DFT results

| Compound | Symmetry | Theory | Result |
|---|---|---|---|
| GaAlN2 | R-3m | HSE03 | calculated energy gap 3.50 eV |
| Ba2CaCl6 | P-62m, #189 | r2SCAN+D3(BJ) | hole effective mass (harmonic mean over directions) 1.221 m_0 |
| ZnSbAs | P3m1, #156 | mBEEF | DOS near EF (about ±0.2 eV) 0.361 states/eV per atom; average electron speed at the Fermi level 9.538 10⁵ m/s |
| Ti3Ag | Pm-3n, #223 | PET-MAD-S 1.6 (machine-learned potential) | maximum phonon frequency at Γ (simulation cell) 272.1 1/cm |
| LaCu4In | Cmmm, #65 | DFT-PBEsol | minimum optical phonon frequency ω_min at the Γ point (imaginary modes negative) 69.68 1/cm; electron-phonon coupling constant λ 0.384; electronic mean free path at T = 300 K 5.973 nm |
| SnSi6C | P3m1, #156 | DFT-PBEsol | lattice parameter a 3.726 Å; c lattice constant 12.63 Å; ρ_calc 3.271 g/cm^3; average nearest-neighbor distance ⟨dNN⟩ 2.270 Å; minimum distance from C to its nearest neighbors 2.197 Å; largest C–ligand distance in the first coordination shell 2.204 Å |
| SrCaSe4 | P2/c, #13 | DFT-r2SCAN | CBM effective mass 0.53 m_0 |
| Zr3Rh | Pm-3n | SevenNet-0 (machine-learned potential) | bulk modulus B0 119 GPa |